[HISS] monoclinic hafnium(IV) oxide [P2_1/c], substitutional arsenic impurity at the oxygen site, on O bonded to 3 Hf at 2.08 Å on average, magnetization 0 μB per cell at charge +7 and 1 μB per cell at charge +6 (remark: it has rearranged away from the named sites; one charge is never the lowest (negative U); an unsure charge correction; the carrier changes its orbital on the way; one vibration describes it poorly; from an extrapolated curve; such barriers missed their lab check, and real ones can be far lower): classical thermal barrier for electron capture from the 1D configuration-coordinate model, starting charge state +7 = 0.24 eV
[r2SCAN + defect scattering theory] cubic Al (aluminium) [Fm-3m], substitutional cobalt atom: residual resistivity per atomic percent in the dilute limit = 3.90 μΩ cm per at.%
[HSE06 on r2SCAN+rVV10 geometries] Sc-substituted GaN in the rocksalt structure (Sc cation-site fraction 29.2%), zero pressure, one Ga34Sc14N48 SQS (remark: the same calculation in r2SCAN+rVV10 missed its lab check): energy relative to the wurtzite phase = 473.7 meV per formula unit
[r²SCAN] cubic C (carbon) [Fd-3m], interstitial magnesium: QTAIM charge of the Mg atom with the defect in the +2 charge state = 1.64 e, QTAIM charge of the Mg atom with the defect in the +1 charge state = 1.64 e, QTAIM charge of the Mg atom with the defect in the 0 charge state = 1.64 e
[r2SCAN+rVV10] amorphous Ta2O5, reaction Ta-O + HF → Ta-F + H-O of one molecule with one Ta-O bond, at one 2.06 Å bond picked for a low transition state, with the attacked Ta bonded to 5 O, and the leaving O to 2 Ta at an angle of 139° to the bond, in the product (remark: a learned potential made the glass; other bonds change too; the attacked bond doesn't fully break): interatomic distance from the attacked Ta center to the leaving-group O = 2.32 Å, distance of the molecule's fluorine atom from the attacked tantalum atom = 2.31 Å, internuclear distance r from the transferred H to the F of the attacking molecule = 1.90 Å, d(O_leaving–H_transferred) = 0.98 Å
[ωB97X-D3(BJ)] gaseous SiMe3(iPr)⁺, doublet, cation of: isopropyltrimethylsilane: zero-point energy = 5.533 eV
[r2SCAN-D4//PBE0-D3(BJ)] gaseous [V(OEt)4]2 (remark: a ground state's spin is unsure): energy of the broken-symmetry singlet relative to the triplet = 0.6 kJ/mol
[r2SCAN + spin-orbit coupling + Boltzmann transport with a constant mean free path] cementite-type Pd3P, geometry optimized at the r²SCAN level, axis convention c < a < b (remark: not checked against measurements): orbital contribution to the transverse MR ratio (3-axis avg., B·λ = 100 T·nm) = 2.7 %, orbital contribution to the transverse MR ratio (3-axis avg., B·λ = 1000 T·nm) = 57 %, ordinary (orbital) longitudinal magnetoresistance averaged over three axes at a field–mean-free-path product of 100 T nm = 0.81 %, ordinary (orbital) longitudinal magnetoresistance averaged over three axes at a field–mean-free-path product of 1000 T nm = 15 %
[PBE0-D3(BJ)//ωB97X-D3(BJ)] gas-phase oxidative addition IrCp + Si2H6 → Ir(SiH3)2Cp (remark: the same calculation in ωB97M-V missed its lab check on transition metals' reaction enthalpies; strong spin-orbit coupling is left out): ΔHr(T = 298 K) = -348.0 kJ/mol
[HSE] 4H-carborundum [P6_3mc], substitutional cadmium impurity at the silicon site, minimum-energy configuration at every charge state (remark: not checked against measurements): algebraically smallest eigenvalue of Pij, the elastic dipole tensor, in the -2 charge state with EF at the valence-band edge (positive if the crystal expands) = 14.1 eV, middle of the three eigenvalues of the elastic dipole P, charge state q = -2, Fermi level pinned at the VBM, P > 0 for expansion = 14.1 eV, P1 in the -2 charge state for EF = Ev (elastic dipole principal values ordered P1 ≥ P2 ≥ P3, positive for dilatation of the crystal) = 22.7 eV
[r2SCAN-D4/SMD//B3LYP-D4] OH⁻ attack on Si(SiH3)3-H (a cluster representing silicon) with Si–H cleavage in water, microsolvated by 3 extra waters, 1 mol/L etchant, associative route (remark: this method missed its lab check; the change with temperature is unreliable): log10 of the per-bond transition state theory rate in s⁻¹ at 80 °C in 1 M etchant = 1.9
[HSE] alpha-aluminum(III) oxide [R-3c], aluminum vacancy neighboring a substitutional germanium impurity at the aluminum site, charge -1, spin 1/2, about C1 symmetry, nucleus: Al with 6 O at 1.84 to 1.99 Å, 1.99 Å from the atom with the most spin (remark: the isotropic part lacks core polarization): ²⁷Al isotropic hyperfine coupling constant = -12.3 MHz, ²⁷Al dipolar hyperfine coupling b (A∥ = a_iso + 2b) = 0.98 MHz